binary-encounter-Bethe (BEB) theory on Hartree-Fock orbitals with an ωB97M-V threshold run on gaseous CoCp(CO)(PH3), name: carbonyl(cyclopentadienyl)(phosphine)cobalt (remark: not checked against measurements; its ionization threshold is unsure; Hartree-Fock's electronic state may differ from DFT's) finished: Maxwellian electron-impact ionization rate coefficient at T_e = 2 eV = 1.1e-15 m³/s, Maxwellian electron-impact ionization rate coefficient at T_e = 3 eV = 5.6e-15 m³/s, Maxwellian electron-impact ionization rate coefficient at T_e = 5 eV = 2.9e-14 m³/s, Maxwellian electron-impact ionization rate coefficient at T_e = 10 eV = 1.4e-13 m³/s
binary-encounter-Bethe (BEB) theory on Hartree-Fock orbitals with an ωB97M-V threshold run on gaseous IrOCl3, name: trichlorooxoiridium (remark: not checked against measurements; Hartree-Fock's electronic state may differ from DFT's) finished: Maxwellian electron-impact ionization rate coefficient at T_e = 2 eV = 2.3e-16 m³/s, Maxwellian electron-impact ionization rate coefficient at T_e = 3 eV = 2.2e-15 m³/s, Maxwellian electron-impact ionization rate coefficient at T_e = 5 eV = 1.6e-14 m³/s, Maxwellian electron-impact ionization rate coefficient at T_e = 10 eV = 9.1e-14 m³/s
binary-encounter-Bethe (BEB) theory on Hartree-Fock orbitals with an ωB97M-V threshold run on gaseous HfCp(OH)3, name: (cyclopentadienyl)trihydroxohafnium (remark: not checked against measurements; Hartree-Fock's electronic state may differ from DFT's) finished: Maxwellian electron-impact ionization rate coefficient at T_e = 2 eV = 5.3e-16 m³/s, Maxwellian electron-impact ionization rate coefficient at T_e = 3 eV = 3.9e-15 m³/s, Maxwellian electron-impact ionization rate coefficient at T_e = 5 eV = 2.4e-14 m³/s, Maxwellian electron-impact ionization rate coefficient at T_e = 10 eV = 1.3e-13 m³/s
binary-encounter-Bethe (BEB) theory on Hartree-Fock orbitals with an ωB97M-V threshold run on gaseous CH2FBr, name: bromofluoromethane (remark: not checked against measurements) finished: Maxwellian electron-impact ionization rate coefficient at T_e = 2 eV = 1.5e-16 m³/s, Maxwellian electron-impact ionization rate coefficient at T_e = 3 eV = 1.3e-15 m³/s, Maxwellian electron-impact ionization rate coefficient at T_e = 5 eV = 8.9e-15 m³/s, Maxwellian electron-impact ionization rate coefficient at T_e = 10 eV = 4.7e-14 m³/s
binary-encounter-Bethe (BEB) theory on Hartree-Fock orbitals with an ωB97M-V threshold run on gaseous SiHF2Cl, name: chlorodifluorosilane (remark: not checked against measurements) finished: Maxwellian electron-impact ionization rate coefficient at T_e = 2 eV = 4.4e-17 m³/s, Maxwellian electron-impact ionization rate coefficient at T_e = 3 eV = 5.7e-16 m³/s, Maxwellian electron-impact ionization rate coefficient at T_e = 5 eV = 5.4e-15 m³/s, Maxwellian electron-impact ionization rate coefficient at T_e = 10 eV = 3.7e-14 m³/s
binary-encounter-Bethe (BEB) theory on Hartree-Fock orbitals with an ωB97M-V threshold run on gaseous SiH2(OiPr), name: dihydrido(isopropoxo)silicon (remark: not checked against measurements) finished: Maxwellian electron-impact ionization rate coefficient at T_e = 2 eV = 4.4e-16 m³/s, Maxwellian electron-impact ionization rate coefficient at T_e = 3 eV = 2.8e-15 m³/s, Maxwellian electron-impact ionization rate coefficient at T_e = 5 eV = 1.7e-14 m³/s, Maxwellian electron-impact ionization rate coefficient at T_e = 10 eV = 8.7e-14 m³/s
binary-encounter-Bethe (BEB) theory on Hartree-Fock orbitals with an ωB97M-V threshold run on gaseous InClI, name: chloroiodoindium (remark: not checked against measurements) finished: Maxwellian electron-impact ionization rate coefficient at T_e = 2 eV = 5.5e-16 m³/s, Maxwellian electron-impact ionization rate coefficient at T_e = 3 eV = 4e-15 m³/s, Maxwellian electron-impact ionization rate coefficient at T_e = 5 eV = 2.3e-14 m³/s, Maxwellian electron-impact ionization rate coefficient at T_e = 10 eV = 1e-13 m³/s
binary-encounter-Bethe (BEB) theory on Hartree-Fock orbitals with an ωB97M-V threshold run on gaseous CH2C≡CH, name: propargyl radical (remark: not checked against measurements) finished: Maxwellian electron-impact ionization rate coefficient at T_e = 2 eV = 2.5e-16 m³/s, Maxwellian electron-impact ionization rate coefficient at T_e = 3 eV = 1.7e-15 m³/s, Maxwellian electron-impact ionization rate coefficient at T_e = 5 eV = 9.9e-15 m³/s, Maxwellian electron-impact ionization rate coefficient at T_e = 10 eV = 4.8e-14 m³/s
binary-encounter-Bethe (BEB) theory on Hartree-Fock orbitals with an ωB97M-V threshold run on gaseous Sc(OH)2, name: dihydroxoscandium (remark: not checked against measurements; Hartree-Fock's electronic state may differ from DFT's) finished: Maxwellian electron-impact ionization rate coefficient at T_e = 2 eV = 1.3e-15 m³/s, Maxwellian electron-impact ionization rate coefficient at T_e = 3 eV = 5.1e-15 m³/s, Maxwellian electron-impact ionization rate coefficient at T_e = 5 eV = 1.9e-14 m³/s, Maxwellian electron-impact ionization rate coefficient at T_e = 10 eV = 6.6e-14 m³/s
binary-encounter-Bethe (BEB) theory on Hartree-Fock orbitals with an ωB97M-V threshold run on gaseous CH2FCN, name: fluoroacetonitrile (remark: not checked against measurements; its ionization threshold is unsure) finished: Maxwellian electron-impact ionization rate coefficient at T_e = 2 eV = 3.4e-17 m³/s, Maxwellian electron-impact ionization rate coefficient at T_e = 3 eV = 4.4e-16 m³/s, Maxwellian electron-impact ionization rate coefficient at T_e = 5 eV = 4.2e-15 m³/s, Maxwellian electron-impact ionization rate coefficient at T_e = 10 eV = 2.9e-14 m³/s
binary-encounter-Bethe (BEB) theory on Hartree-Fock orbitals with an ωB97M-V threshold run on gaseous (CH2SiH3)2, name: 1,4-disilabutane (remark: not checked against measurements) finished: Maxwellian electron-impact ionization rate coefficient at T_e = 2 eV = 2.5e-16 m³/s, Maxwellian electron-impact ionization rate coefficient at T_e = 3 eV = 2.4e-15 m³/s, Maxwellian electron-impact ionization rate coefficient at T_e = 5 eV = 1.7e-14 m³/s, Maxwellian electron-impact ionization rate coefficient at T_e = 10 eV = 9.6e-14 m³/s
binary-encounter-Bethe (BEB) theory on Hartree-Fock orbitals with an ωB97M-V threshold run on gaseous Fe(CO)3(NH3), name: amminetricarbonyliron (remark: not checked against measurements; Hartree-Fock's electronic state may differ from DFT's) finished: Maxwellian electron-impact ionization rate coefficient at T_e = 2 eV = 8.6e-16 m³/s, Maxwellian electron-impact ionization rate coefficient at T_e = 3 eV = 4.1e-15 m³/s, Maxwellian electron-impact ionization rate coefficient at T_e = 5 eV = 1.9e-14 m³/s, Maxwellian electron-impact ionization rate coefficient at T_e = 10 eV = 8.6e-14 m³/s
binary-encounter-Bethe (BEB) theory on Hartree-Fock orbitals with an ωB97M-V threshold run on gaseous ScCl2(NCO), name: dichloro(isocyanato)scandium (remark: not checked against measurements; Hartree-Fock's electronic state may differ from DFT's) finished: Maxwellian electron-impact ionization rate coefficient at T_e = 2 eV = 1.6e-16 m³/s, Maxwellian electron-impact ionization rate coefficient at T_e = 3 eV = 1.8e-15 m³/s, Maxwellian electron-impact ionization rate coefficient at T_e = 5 eV = 1.4e-14 m³/s, Maxwellian electron-impact ionization rate coefficient at T_e = 10 eV = 8.2e-14 m³/s
binary-encounter-Bethe (BEB) theory on Hartree-Fock orbitals with an ωB97M-V threshold run on gaseous WCp(CO)(NO), name: carbonyl(cyclopentadienyl)(nitrosyl)tungsten (remark: not checked against measurements; its ionization threshold is unsure; Hartree-Fock's electronic state may differ from DFT's; a ground state's spin is unsure) finished: Maxwellian electron-impact ionization rate coefficient at T_e = 2 eV = 1.4e-15 m³/s, Maxwellian electron-impact ionization rate coefficient at T_e = 3 eV = 7.4e-15 m³/s, Maxwellian electron-impact ionization rate coefficient at T_e = 5 eV = 3.6e-14 m³/s, Maxwellian electron-impact ionization rate coefficient at T_e = 10 eV = 1.6e-13 m³/s
binary-encounter-Bethe (BEB) theory on Hartree-Fock orbitals with an ωB97M-V threshold run on gaseous SiH3(nPr), name: propylsilane (remark: not checked against measurements) finished: Maxwellian electron-impact ionization rate coefficient at T_e = 2 eV = 1.8e-16 m³/s, Maxwellian electron-impact ionization rate coefficient at T_e = 3 eV = 1.9e-15 m³/s, Maxwellian electron-impact ionization rate coefficient at T_e = 5 eV = 1.4e-14 m³/s, Maxwellian electron-impact ionization rate coefficient at T_e = 10 eV = 8.2e-14 m³/s
binary-encounter-Bethe (BEB) theory on Hartree-Fock orbitals with an ωB97M-V threshold run on gaseous B(SH)3, name: tris(sulfanyl)borane (remark: not checked against measurements) finished: Maxwellian electron-impact ionization rate coefficient at T_e = 2 eV = 4.4e-16 m³/s, Maxwellian electron-impact ionization rate coefficient at T_e = 3 eV = 3.5e-15 m³/s, Maxwellian electron-impact ionization rate coefficient at T_e = 5 eV = 2.1e-14 m³/s, Maxwellian electron-impact ionization rate coefficient at T_e = 10 eV = 1e-13 m³/s
binary-encounter-Bethe (BEB) theory on Hartree-Fock orbitals with an ωB97M-V threshold run on gaseous As(tBu)Cl2, name: (tert-butyl)dichloroarsine (remark: not checked against measurements) finished: Maxwellian electron-impact ionization rate coefficient at T_e = 2 eV = 3.9e-16 m³/s, Maxwellian electron-impact ionization rate coefficient at T_e = 3 eV = 3.4e-15 m³/s, Maxwellian electron-impact ionization rate coefficient at T_e = 5 eV = 2.4e-14 m³/s, Maxwellian electron-impact ionization rate coefficient at T_e = 10 eV = 1.3e-13 m³/s
binary-encounter-Bethe (BEB) theory on Hartree-Fock orbitals with an ωB97M-V threshold run on gaseous MoO2(OMe)2, name: dimethoxodioxomolybdenum (remark: not checked against measurements; Hartree-Fock's electronic state may differ from DFT's) finished: Maxwellian electron-impact ionization rate coefficient at T_e = 2 eV = 1.1e-16 m³/s, Maxwellian electron-impact ionization rate coefficient at T_e = 3 eV = 1.3e-15 m³/s, Maxwellian electron-impact ionization rate coefficient at T_e = 5 eV = 1.1e-14 m³/s, Maxwellian electron-impact ionization rate coefficient at T_e = 10 eV = 7.4e-14 m³/s
binary-encounter-Bethe (BEB) theory on Hartree-Fock orbitals with an ωB97M-V threshold run on gaseous SiEt(NMe2)2, name: bis(dimethylamido)(ethyl)silicon (remark: not checked against measurements) finished: Maxwellian electron-impact ionization rate coefficient at T_e = 2 eV = 1.2e-15 m³/s, Maxwellian electron-impact ionization rate coefficient at T_e = 3 eV = 6.6e-15 m³/s, Maxwellian electron-impact ionization rate coefficient at T_e = 5 eV = 3.5e-14 m³/s, Maxwellian electron-impact ionization rate coefficient at T_e = 10 eV = 1.7e-13 m³/s
binary-encounter-Bethe (BEB) theory on Hartree-Fock orbitals with an ωB97M-V threshold run on gaseous C2H, name: ethynyl radical (remark: not checked against measurements) finished: Maxwellian electron-impact ionization rate coefficient at T_e = 2 eV = 7.1e-17 m³/s, Maxwellian electron-impact ionization rate coefficient at T_e = 3 eV = 6.9e-16 m³/s, Maxwellian electron-impact ionization rate coefficient at T_e = 5 eV = 4.9e-15 m³/s, Maxwellian electron-impact ionization rate coefficient at T_e = 10 eV = 2.7e-14 m³/s
binary-encounter-Bethe (BEB) theory on Hartree-Fock orbitals with an ωB97M-V threshold run on gaseous CH3, name: methyl radical (remark: not checked against measurements) finished: Maxwellian electron-impact ionization rate coefficient at T_e = 2 eV = 8e-17 m³/s, Maxwellian electron-impact ionization rate coefficient at T_e = 3 eV = 6.1e-16 m³/s, Maxwellian electron-impact ionization rate coefficient at T_e = 5 eV = 3.9e-15 m³/s, Maxwellian electron-impact ionization rate coefficient at T_e = 10 eV = 2.1e-14 m³/s
binary-encounter-Bethe (BEB) theory on Hartree-Fock orbitals with an ωB97M-V threshold run on gaseous BeF2, name: beryllium difluoride (remark: not checked against measurements; its ionization threshold is unsure) finished: Maxwellian electron-impact ionization rate coefficient at T_e = 2 eV = 6.8e-18 m³/s, Maxwellian electron-impact ionization rate coefficient at T_e = 3 eV = 1.3e-16 m³/s, Maxwellian electron-impact ionization rate coefficient at T_e = 5 eV = 1.6e-15 m³/s, Maxwellian electron-impact ionization rate coefficient at T_e = 10 eV = 1.4e-14 m³/s
binary-encounter-Bethe (BEB) theory on Hartree-Fock orbitals with an ωB97M-V threshold run on gaseous GaF, name: gallium monofluoride (remark: not checked against measurements) finished: Maxwellian electron-impact ionization rate coefficient at T_e = 2 eV = 8.3e-17 m³/s, Maxwellian electron-impact ionization rate coefficient at T_e = 3 eV = 7e-16 m³/s, Maxwellian electron-impact ionization rate coefficient at T_e = 5 eV = 4.6e-15 m³/s, Maxwellian electron-impact ionization rate coefficient at T_e = 10 eV = 2.4e-14 m³/s
binary-encounter-Bethe (BEB) theory on Hartree-Fock orbitals with an ωB97M-V threshold run on gaseous GeMe3(StBu), name: (tert-butanethiolato)trimethylgermane (remark: not checked against measurements) finished: Maxwellian electron-impact ionization rate coefficient at T_e = 2 eV = 8e-16 m³/s, Maxwellian electron-impact ionization rate coefficient at T_e = 3 eV = 5.8e-15 m³/s, Maxwellian electron-impact ionization rate coefficient at T_e = 5 eV = 3.6e-14 m³/s, Maxwellian electron-impact ionization rate coefficient at T_e = 10 eV = 1.9e-13 m³/s
binary-encounter-Bethe (BEB) theory on Hartree-Fock orbitals with an ωB97M-V threshold run on gaseous NHF, name: fluorohydridonitrogen (remark: not checked against measurements) finished: Maxwellian electron-impact ionization rate coefficient at T_e = 2 eV = 1.6e-17 m³/s, Maxwellian electron-impact ionization rate coefficient at T_e = 3 eV = 1.9e-16 m³/s, Maxwellian electron-impact ionization rate coefficient at T_e = 5 eV = 1.8e-15 m³/s, Maxwellian electron-impact ionization rate coefficient at T_e = 10 eV = 1.3e-14 m³/s
binary-encounter-Bethe (BEB) theory on Hartree-Fock orbitals with an ωB97M-V threshold run on gaseous CH2FO, name: fluoromethoxy radical (remark: not checked against measurements) finished: Maxwellian electron-impact ionization rate coefficient at T_e = 2 eV = 1.6e-17 m³/s, Maxwellian electron-impact ionization rate coefficient at T_e = 3 eV = 2.3e-16 m³/s, Maxwellian electron-impact ionization rate coefficient at T_e = 5 eV = 2.4e-15 m³/s, Maxwellian electron-impact ionization rate coefficient at T_e = 10 eV = 1.9e-14 m³/s
binary-encounter-Bethe (BEB) theory on Hartree-Fock orbitals with an ωB97M-V threshold run on gaseous AlH3(NMe3), name: trihydrido(trimethylamine)aluminium (remark: not checked against measurements) finished: Maxwellian electron-impact ionization rate coefficient at T_e = 2 eV = 4.6e-16 m³/s, Maxwellian electron-impact ionization rate coefficient at T_e = 3 eV = 3.5e-15 m³/s, Maxwellian electron-impact ionization rate coefficient at T_e = 5 eV = 2.1e-14 m³/s, Maxwellian electron-impact ionization rate coefficient at T_e = 10 eV = 1.1e-13 m³/s
binary-encounter-Bethe (BEB) theory on Hartree-Fock orbitals with an ωB97M-V threshold run on gaseous SnH2(OH), name: dihydrido(hydroxo)tin (remark: not checked against measurements) finished: Maxwellian electron-impact ionization rate coefficient at T_e = 2 eV = 3.1e-16 m³/s, Maxwellian electron-impact ionization rate coefficient at T_e = 3 eV = 2e-15 m³/s, Maxwellian electron-impact ionization rate coefficient at T_e = 5 eV = 1.1e-14 m³/s, Maxwellian electron-impact ionization rate coefficient at T_e = 10 eV = 5e-14 m³/s
binary-encounter-Bethe (BEB) theory on Hartree-Fock orbitals with an ωB97M-V threshold run on gaseous CrO2F2, name: difluorodioxochromium (remark: not checked against measurements; its ionization threshold is unsure; Hartree-Fock's electronic state may differ from DFT's) finished: Maxwellian electron-impact ionization rate coefficient at T_e = 2 eV = 1.7e-17 m³/s, Maxwellian electron-impact ionization rate coefficient at T_e = 3 eV = 2.7e-16 m³/s, Maxwellian electron-impact ionization rate coefficient at T_e = 5 eV = 3.1e-15 m³/s, Maxwellian electron-impact ionization rate coefficient at T_e = 10 eV = 2.6e-14 m³/s
binary-encounter-Bethe (BEB) theory on Hartree-Fock orbitals with an ωB97M-V threshold run on gaseous SnCl(OH)3, name: chlorotrihydroxotin (remark: not checked against measurements) finished: Maxwellian electron-impact ionization rate coefficient at T_e = 2 eV = 1.1e-16 m³/s, Maxwellian electron-impact ionization rate coefficient at T_e = 3 eV = 1.3e-15 m³/s, Maxwellian electron-impact ionization rate coefficient at T_e = 5 eV = 1e-14 m³/s, Maxwellian electron-impact ionization rate coefficient at T_e = 10 eV = 6.4e-14 m³/s
binary-encounter-Bethe (BEB) theory on Hartree-Fock orbitals with an ωB97M-V threshold run on gaseous MoCl5(SH), name: pentachloro(sulfanyl)molybdenum (remark: not checked against measurements; Hartree-Fock's electronic state may differ from DFT's) finished: Maxwellian electron-impact ionization rate coefficient at T_e = 2 eV = 3.6e-16 m³/s, Maxwellian electron-impact ionization rate coefficient at T_e = 3 eV = 3.6e-15 m³/s, Maxwellian electron-impact ionization rate coefficient at T_e = 5 eV = 2.7e-14 m³/s, Maxwellian electron-impact ionization rate coefficient at T_e = 10 eV = 1.5e-13 m³/s
binary-encounter-Bethe (BEB) theory on Hartree-Fock orbitals with an ωB97M-V threshold run on gaseous BeMe2, name: dimethylberyllium (remark: not checked against measurements) finished: Maxwellian electron-impact ionization rate coefficient at T_e = 2 eV = 1.5e-16 m³/s, Maxwellian electron-impact ionization rate coefficient at T_e = 3 eV = 1.4e-15 m³/s, Maxwellian electron-impact ionization rate coefficient at T_e = 5 eV = 1e-14 m³/s, Maxwellian electron-impact ionization rate coefficient at T_e = 10 eV = 5.6e-14 m³/s